SiN2 (Pa-3), under uniaxial strain of +1.5% in the [110] direction
functional: DFT-PBEsol
static dielectric constant: 11.3